Computed values

methyl-terminated OSG (SiCOH) with Me/Si ≈ 0.67 (Si₂₇C₁₈O₄₅H₅₄ cell), one H2O molecule by transition-state theory on r2SCAN on r2SCAN+rVV10 geometries (remark: not checked against measurements; the glass is a bond-switching model; uncertain by an order of magnitude or more; a real film may be far more permeable; in some cells a lower path may be missing, or the top is approximate, as no saddle converged) -> log10 of the permeability coefficient in mol/(m·s·Pa) at infinite dilution and 200 °C, median over 5 simulation cells -15.3, log10 of the permeability coefficient in mol/(m·s·Pa) at infinite dilution and 400 °C, median over 5 simulation cells -15.0
amorphous SiO2 of low density, one NH3 molecule by transition-state theory on PBE0-D3(BJ) on r2SCAN+rVV10 geometries (remark: not checked against measurements; the glass is a bond-switching model; uncertain by an order of magnitude or more; a real film may be far more permeable; in some cells the top is approximate, as no saddle converged, or what the saddle joins is unconfirmed, or a lower path may be missing, or one of the path's saddles is unconfirmed, so the barrier may be too low) -> log10 of the permeability coefficient in mol/(m·s·Pa) at infinite dilution and 200 °C, median over 5 simulation cells -13.7, log10 of the permeability coefficient in mol/(m·s·Pa) at infinite dilution and 400 °C, median over 5 simulation cells -13.9, log10 of the permeability coefficient in mol/(m·s·Pa) at infinite dilution and 900 °C, median over 5 simulation cells -13.9